[RPBE//rev-vdW-DF2] H2 adsorbed on Al/Sc-terminated Al3Sc(111) precovered with 6.0 I per nm², 1.16 nm² cell (remark: the same calculation in rev-vdW-DF2 missed its lab check on clean surfaces; it binds differently on the clean surface): ΔΔE_ads vs. clean surface (positive = weaker binding) = 0.09 eV
[harmonic transition-state theory on RPBE//rev-vdW-DF2] the reaction Ti(CH3)Cl3* → Ti(CH3)Cl2* + Cl* on Al-terminated Al3Ti(110) precovered with 17.1 H per nm², 1.4 nm² cell (remark: the search may have missed a lower arrangement of the layer; any barrier to entering the layer is left out; may be too fast, as any rise to the separated fragments isn't counted): log₁₀ of the reaction probability per gas-surface collision at 300 °C, without blocking by the layer = -6.7
[HISS] zinc oxide (ZnO), Re atom occupying a Zn lattice site, net spin moment: 1 μB for charge +4, 2 μB for charge +3 (remark: an unsure charge correction; such barriers missed their lab check, and real ones can be far lower): activation barrier for capture of an electron at charge +4, Marcus model = 0.94 eV, classical hole-capture energy barrier from the crossing of the configuration-coordinate curves, initial charge +3 = 0.15 eV, Marcus hole-capture barrier, q = +3 = 0.15 eV
[rev-vdW-DF2] AlFI2 adspecies on the Al termination of NiAl(100) (remark: this method missed its lab check): energy of adsorption (negative = exothermic) = -3.00 eV, formation energy referenced to solid Al and gas-phase HF, HI and H2 = -6.04 eV
[LAK + Landauer transport] bcc-Mo Σ11[1-10](332) STGB with Sn impurities, occupying Mo lattice sites, 4.3 solutes per nm² (remark: the same calculation in r2SCAN missed its lab check on pure metals' clean boundaries; may not be converged): solute contribution to the specific grain boundary resistance = 0.086 fΩ m², Sharvin-corrected specific resistance = 1.04 fΩ m², mean electron reflection probability = 54.7 %, specific Landauer conductance (per unit area) = 0.5242 ×10¹⁵ S/m²
[HSE06] cubic ordered In0.25Al0.75P [P-43m], Cu atom occupying an Al lattice site, ordered phase of the alloy: d_NN(Cu–P) at q = 0 = 2.33 Å, distance of the Cu atom from the lattice site, charge 0 = 0.02 Å, d_NN(Cu–P) at q = -1 = 2.34 Å, distance of the Cu atom from the lattice site, charge -1 = 0.01 Å, d_NN(Cu–P) at q = -2 = 2.33 Å, distance of the Cu atom from the lattice site, charge -2 = 0.01 Å
[r²SCAN with HSE06 band edges] ferroelectric strontium bismuth tantalate, Pt atom occupying a Sr lattice site (remark: a further charge may be stable): highest stable charge state = 4 e, lowest charge state that is stable = -2 e
[LAK on r²SCAN geometries] a-InGaZnO (In:Ga:Zn = 3:2:1), Zn atom (bonded to 5 O; to 4 O without the defect; 2.65 Å from the defect) at an O vacancy holding two H (charge 0; as two H on metals; the missing O was bonded to 2 In, 1 Ga and 1 Zn; nearest metals Zn at 1.7 Å, Ga at 2.0 Å, In at 2.8 Å, In at 2.8 Å and In at 3.2 Å) (remark: such values missed their lab check; a learned potential made the glass; includes a lasting rearrangement of the glass): QCC C_Q for Zn-67 = 37.3 MHz
[optB88-vdW//rev-vdW-DF2] dissociation of adsorbed CH3CH2I into C2H5* and I* on Ru(0001) bearing 1.3 2,3-dimethyl-1,3-butadiene per nm², 1.59 nm² cell, dmbd: 2,3-dimethylbutadiene (remark: the same calculation in rev-vdW-DF2 missed its lab check on clean surfaces' barriers; any barrier to entering the layer is left out; further bonds break past the saddle): E_TS relative to the gas-phase reactant = -1.13 eV
[LAK ΔSCF on r²SCAN geometries] TaN(001)/a-HfO2/TaN(001) stack with 4.8 extra O atoms per nm², O atom (bonded to 1 Ta at 1.99 Å and 2 Hf at 2.11 to 2.34 Å; 2.6 Å from the defect's centre; 1.9 Å into the amorphous HfO2 from the electrode's outer plane) at O on N's site (0.9 Å outside the electrode's outer plane) in a stack (remark: atoms' shifts narrowly missed their lab check; one small model of the interface; the stack has a lower, rebuilt form; the oxide's binding energies are probably too high): O 1s BE (vs. E_F, calibrated to one measured line) = 530.15 eV
[r²SCAN] a Si dangling bond (backed by two C and one O) near the interface of SiO2 on 3C-SiC(001), 0.8 Å into the 3C-SiC from interface 1, total charge 0, reaction: Si• + H2O → Si-OH + H (remark: one path at one site in one model; the bonds that change differ from those named; a higher saddle may be missing; more than one step, with one saddle converged; not checked against measurements): E_a,fwd = 2.35 eV
[HSE06 on r²SCAN geometries] Ge [Fd-3m], Cu on Ge's site at the perfect screw dislocation, Burgers vector 1/2⟨110⟩, line along ⟨110⟩, core structure: glide set, reconstructed with a double period, one defect per 16.1 Å of line (remark: the same calculation in r2SCAN missed its lab check in Si; an electronic state is unsure): E_bind to the dislocation, positive when bound, E_F at 48% of E_g from the valence band maximum, q_core = -1 and q_bulk = -2 = 1.22 eV, binding energy to the dislocation in charge state -1 (positive = attractive) = 1.23 eV
[PBEsol] Sn at the coincidence interface of Mo(110) with Ti(0001), one solute atom per 1.05 nm², matched at 15:14 surface cells, rotated by 0.4°, Ti strained by 1.4% and -0.6% (remark: the same calculation in r2SCAN missed its lab check; an idealized interface, with no sites tried inside the Ti; the partner has distorted; a lower, rearranged form isn't counted): solute-induced change in the work of separation per solute atom in the Rice-Wang model, solute on the Mo side after fracture (negative = embrittling) = -1.73 eV
[r²SCAN with HSE06 band edges] monoclinic Al3N4Y [Cm], Gd atom occupying an Y lattice site, ordered alloy, under the most favorable growth conditions for the defect, Δμ_Gd = -2.62 eV and Δμ_Y = -2.89 eV relative to the elemental phases (remark: the host itself is unstable; the chemical potentials are unsure; the guest's 4f shell is frozen; not checked against measurements): defect formation energy ΔH_D,q (q = 0, E_F = E_V) = 0.16 eV, energy of defect formation with the Fermi level at the gap centre = 0.16 eV
[ωB97M-V//r²SCAN+rVV10] hydroxylated rutile SnO2(110) with 4.7 terminal OH and 4.7 bridging OH per nm², reaction O-ZnCl* + H2O → O-Zn(OH)* + HCl (co-reactant's ligand exchange; following O-H* + ZnCl2 → O-ZnCl* + HCl; the grafted Zn is bonded to one O and one OH of the surface), 1.29 nm² slab cell (remark: r2SCAN+rVV10 missed its lab check on barriers; a lower path may exist; no saddle was found; other bonds change too; sensitive to the slab's thickness): E_a from the adsorbed state = 1.96 eV
[r²SCAN on HSE06 geometries] h-BN [P63/mmc], Be on B's site next to N on B's site, at the measured lattice, charge 0, spin 1/2, about Cs symmetry, nucleus: N with 1 N at 1.40 Å and 2 B at 1.46 to 1.51 Å, 1.4 Å from the atom with the most spin (remark: in a test radical the isotropic part was over 25% off the all-electron value): isotropic hyperfine parameter A_iso of ¹⁴N = 1.45 MHz, ¹⁴N anisotropic hyperfine constant b (A∥ = a + 2b) = 5.01 MHz